Calculated properties

formula  space group  system  method  remark  result
(101) surface of α-cristobalite SiO2 with 4.9 Q³ silanols/nm²  -  band of the bend of OH bonded to Si (mixed with the Si-O stretch of OH bonded to Si; motion of the slab's own bonds; the 3rd highest in wavenumber of 3 such; one mode per cell) at the reacting site before the step B-O-H* + HfCl4 → B-O-HfCl3* + HCl (earlier: BCl3 binds at O-H and loses Cl as HCl, then H2O replaces the grafted group's Cl with OH, releasing HCl (twice)), 1.6 nm² surface cell  DFT-PBEsol  not checked against measurements  IR intensity per cell from the dynamic dipole normal to the surface 33 km/mol
aqueous reaction Si(NH2)(OH)2-NH2 + HF + H3PO4 (Si–N cleavage, silicon nitride cluster model)  -  3 additional explicit water molecules, 1 M preassociated etchant, associative pathway  ωB97M-V/SMD//B3LYP-D4  this method missed its lab check  electronic energy ΔE of the prereaction complex referenced to the free reactants -81.5 kJ mol⁻¹; ΔE‡_el (separated reactants → TS1, Si-O bond formation) -72.8 kJ mol⁻¹; Eel(INT1, adduct) − Eel(separated reactants) -158.9 kJ mol⁻¹; electronic energy of the second transition state relative to the separated reactants (Si-F forms and 2 H transfers) -110.7 kJ/mol; electronic energy of the second intermediate (adduct) relative to the isolated reactants -187.4 kJ mol⁻¹; relative electronic energy of TS3 (Si-O scission, separated reactants set to zero) -131.0 kJ mol⁻¹
Ti5Si3  P63/mcm  Bi migration by the vacancy mechanism, on Ti's site, paired with a vacancy of Ti  optB86b-vdW on r2SCAN geometries  not checked against measurements  solute–vacancy binding enthalpy at 0 K (positive when the pair is bound) 0.40 eV
the second transition state in the aqueous oxidation of the Ge-Ge bond of Ge(GeH3)2(OH)-GeH3 (a cluster model of germanium) by H2O2 with F⁻  -  3 further explicit waters, etchant at 1 mol/L, its parts already together, multistep oxidation; at this point: Ge-O forms, Ge-Ge breaks, O-O breaks and H transfer  B3LYP-D4/C-PCM  -  d(Ge–Ge) for the bond to the leaving group 2.618 Å; imaginary frequency magnitude 474 cm⁻¹
(001)-oriented polar orthorhombic Hf0.5Zr0.5O2 (space group Pca2_1) between short-circuited titanium-terminated TiN(111) electrodes  -  8 cation planes thick, ordered alloy, rock-salt TiN strained to fit the film, abrupt single-domain model, polarization counted from cubic fluorite, with Nb in place of the metal of the electrode's first plane at its top interface, polarized toward the top interface, planes counted from the interface that the polarization points away from  r2SCAN+rVV10  not checked against measurements  electronic density of states D(EF) in cation layer 1 0.17 per eV per cation; electronic density of states D(EF) in cation layer 2 0.0075 per eV per cation; electronic density of states D(EF) in cation layer 3 0.00079 per eV per cation; electronic density of states D(EF) in cation layer 4 6.7e-05 per eV per cation; electronic density of states D(EF) in cation layer 5 3.8e-05 per eV per cation; electronic density of states D(EF) in cation layer 6 0.00049 per eV per cation
one oxygen atom introduced into the amorphous W2C structure  -  average over structural realizations  r2SCAN on a learned potential's geometries  a learned potential made the glass; too high, as those sites weren't relaxed in DFT  median relative site energy vs. the most stable site, other sites only 2.57 eV
cubic Y2O3  -  Zr on the Y site (Zr_Y), 6-fold O-coordinated Y site, mean distance 2.28 Å, total magnetic moment 1 μB for q = 0 and 0 μB for q = -1, metastable configuration for q = -1  DFT-HSE06  a lower electronic state was found; the host also self-traps holes; such energies were too low in their lab check  Eem for hole capture at q = -1 (vertical, if radiative) 4.35 eV
bulk GeO2  P42/mnm  etch reaction GeO2(s) + 4 Hacac(g) → Ge(acac)4(g) + 2 H2O(g)  RPBE//r2SCAN+rVV10  only r2SCAN+rVV10 has a lab check's verdict  ΔE_overall per atom removed 1.70 eV